Task: estimate the ωB97M-V/SMD//B3LYP-D4 result for the aqueous cleavage of the Ge-O bond of Ge(GeH3)2(OH)-OGeH3 (a cluster model of germanium's native oxide) by H2O2 (keeping its O-O bond) (3 further explicit waters, etchant at 1 mol/L, associative path) (remark: this method missed its lab check).
Answer: ΔEel(separated reactants → product complex) -41.1 kJ/mol

Task: estimate the optB88-vdW//rev-vdW-DF2 result for Al(CH3CH(CH2)CH3)3 adsorbed on Al/Cu-terminated η2-CuAl(001) (axes b < c < a) (remark: the same calculation in rev-vdW-DF2 missed its lab check; a pose with a barely broken bond is lower; some starts fell apart, so it may be short-lived).
Answer: adsorption energy (negative values indicate binding) -1.71 eV and E_form (ref. Al(s), CH4(g), H2(g)) 5.87 eV

Task: estimate the ωB97M-V/SMD//B3LYP-D4 result for the third transition state in the aqueous oxidation of the Si-Si bond of Si(OH)3-Si(SiH3)2GeH3 (a cluster model of SiGe) by peracetic acid (3 further explicit waters, etchant at 1 mol/L, multistep oxidation; at this point: Si-O forms, Si-Si breaks, O-O breaks and H transfer).
Answer: Si-Si WBO (bond to leaving group) 0.67, IAO net charge q(Si) of the central atom 1.62 e and IAO-derived partial atomic charge on the Si being displaced -0.18 e

Task: estimate the HSE06 result for interstitial H next to interstitial O in monoclinic HfO2 [P21/c] (net spin 1 μB at charge -2 and 0 μB at charge -3, in a metastable form at charge -2) (remark: one charge is never the lowest (negative U); the pair isn't bound at some charges; the host also self-traps holes; such barriers missed their lab check, and real ones can be far lower).
Answer: Marcus barrier for valence-band hole capture by the -3 charge state 0.15 eV

Q: What does ωB97M-V/SMD//B3LYP-D4 give for the aqueous reaction HCl + Sn(OH)(OSnOH) → SnCl(OH) + Sn(OH)2 (undissociated molecules at 1 mol/L in pure water, no explicit solvent) (remark: checked against only a few measurements)?
A: The change in Gibbs energy on reaction at 25 °C is -80.0 kJ/mol and the electronic energy difference ΔEel (products minus reactants) is -73.5 kJ/mol.

Task: estimate the r²SCAN result for F bound to the B vacancy in NbB2 [P6/mmm] (nearest neighbors of F: 1 B) (remark: the real crystal is probably full of vacancies, unlike this ideal one).
Answer: nearest F–B separation 1.46 Å and F offset from the closest perfect-lattice B position (a vacancy) 0.81 Å

Task: estimate the HSE06 result for Si at the Y position in C-type Y2O3 (charge +2, spin 1/2, on the Y site with 6 O at a mean 2.28 Å, about C1 symmetry, nucleus: Y with 6 O at 2.21 to 2.48 Å, 2.23 Å from the atom with the most spin).
Answer: spin density integrated over the atom's Voronoi cell -0.013 electrons, l = 0 projected spin population in the atom's PAW sphere -0.002 electrons, p-projected spin magnetization within the atom's PAW sphere -0.007 electrons and d-projected spin magnetization within the atom's PAW sphere -0.016 electrons

Q: What does HSE06 ΔSCF on r²SCAN+rVV10 geometries give for a Cl atom (bonded to Ta) of intact adsorbed TaCl5 on bare (100) face of MgO (θ = 0.71 nm⁻²) (remark: its lab check passed, but had no case like this; a bond of the surface opens)?
A: The Cl 2p3/2 binding energy (referenced to the vacuum level of the adsorbate-free surface, calibrated to one measured line) is 202.94 eV.

Task: estimate the PBEsol ΔSCF on r²SCAN geometries result for a Mo atom (bonded to 1 H at 1.81 Å and 10 Mo at 2.61 to 3.28 Å; bonded to the added H; in the electrode's outer plane) at interstitial H (1.6 Å into the monoclinic HfO2(010) from the electrode's outer plane) in a stack of monoclinic HfO2(010) between Mo(110) electrodes with 5.6 more O per nm² (remark: atoms' shifts narrowly missed their lab check; one small model of the interface).
Answer: Mo 3d5/2 CEBE (zero at EF, scale calibrated to one measured line) 227.89 eV, Mo 3d core-level shift relative to the mean binding energy inside the defect-free electrode -0.29 eV, molybdenum 3d chemical shift excluding final-state screening, referred to the average photoemission line inside the electrode when the defect is not present -0.23 eV and contribution of final-state effects to the molybdenum 3d XPS shift from the mean peak position inside the electrode of the defect-free system -0.06 eV

Task: estimate the HSE06 result for F on O's site next to interstitial H in α-quartz SiO2 [P3221] (net spin 1 μB at charge -1 and 0 μB at charge -2) (remark: it has rearranged away from the named sites; one charge is never the lowest (negative U); the pair isn't bound at some charges; such values missed their lab check).
Answer: E(q = -1, Req of q = -2) − E(q = -1, Req of q = -1) 1.78 eV and E(q = -2, Req of q = -1) − E(q = -2, Req of q = -2) 2.13 eV

Q: What does PBE0-D3(BJ) on r²SCAN+rVV10 geometries give for one CH4 molecule in GeSe2 with an amorphous structure (at the bottleneck of one simulation cell, centered 1.84 Å from the nearest atom of the unperturbed glass, shortest guest–host contact H···Se 2.52 Å) (remark: not checked against measurements; a learned potential made the glass; the gas only turns or shifts at the saddle; the barrier is only a lower bound for its path; a lower path may be missing; counted from a lower form of the glass)?
A: The Ea for diffusion (highest transition state on the easiest route through the glass vs. the most stable site) is 1.20 eV.

Task: estimate the r²SCAN result for an O atom (neighbours Ga at 1.82 Å (which has 3 O), Ga at 1.83 Å (4 O), Zn at 2.08 Å (5 O); 3.19 Å from the defect) at an O vacancy holding one H (charge 0; as H on metal; the missing O was bonded to 1 Ga and 2 Zn; nearest metals Zn at 1.6 Å, Zn at 2.0 Å, Ga at 2.3 Å, In at 3.1 Å and Ga at 3.4 Å) in amorphous oxide with a metal composition of In:Ga:Zn = 5:1:3 (remark: not checked against measurements; a learned potential made the glass; it may ionize in a larger cell; this form is never the stable one in HSE06).
Answer: isotropic ¹⁷O hyperfine constant a_iso -54.9 MHz, ¹⁷O hyperfine principal value (smallest in magnitude) -46.4 MHz, ¹⁷O hyperfine tensor eigenvalue of second-largest magnitude -46.6 MHz and principal value of A(¹⁷O) with the largest magnitude -71.7 MHz

Task: estimate the r²SCAN result for diffusion of the pair of substitutional P and a vacancy on Ni sites along the Σ3 (112)[1-10] symmetric tilt grain boundary in CsCl-type NiAl (remark: not checked against measurements; a path might leave an antisite behind; may depend on the cell's width; a lower path may exist).
Answer: migration energy along [1-10] 2.77 eV, lowest-direction migration energy relative to bulk 0.78 eV and migration barrier in the easiest direction minus the bulk's, plus the segregation energy -0.44 eV

Q: What does PBEsol on r²SCAN+rVV10 geometries give for a Pca2_1 HfO2 (100) slab in vacuum (6 cation layers) (polar axis along c, 1×2 supercell, clean surfaces, 2 Lu substituting for Hf in the second cation layer, 1 O vacancy, both per 51 Å² supercell) (remark: the same calculation in r2SCAN+rVV10 missed its lab check; the doped film is only metastable with the dopants in the middle; includes a rearrangement of a face with the dopants in the middle)?
A: The ΔE_seg(Lu) relative to the middle of the film, < 0 if favorable is -0.155 eV per Lu.

Q: What does RPBE//rev-vdW-DF2 give for Cl transfer to the surface (SiH3Cl* → SiH3* + Cl*) on the Si-terminated (112) slab of tetragonal MoSi2 with a preadsorbed F layer of 16.9 atoms nm⁻² (lateral cell area: 1.24 nm²) (remark: not checked against measurements; the surface itself rearranges; the layer rearranges into a higher form than its reference, and a lower one may exist; the layer has a lower arrangement that the search missed; may include a further rebuilding of the surface)?
A: The reaction energy relative to isolated adsorbed species, without coadsorbate interactions is 2.25 eV.

Task: estimate the r²SCAN+rVV10 result for layered hexagonal (held flat) AlN with Mg on 25% of the cation sites and Ta on 12.5% of the cation sites (clamped to the wurtzite phase's (0001) plane at -3% biaxial strain, one quasi-random Al30Mg12Ta6N48 cell).
Answer: CN_eff(Al) 3.4, mean Al bond length 1.792 Å, CN_eff(Ta) 3.7, mean Ta bond length 1.908 Å, CN_eff(Mg) 3.4 and mean Mg bond length 1.905 Å